DFT results

- InAgCs2Cl6 double perovskite: B3PW91 calculated lowest direct band-gap energy E_dir 2.693 eV
- AlIn3P2Sb2 (space group Pmm2): GW (G0W0 from HSE06) calculated lowest direct band-gap energy E_dir 0.881 eV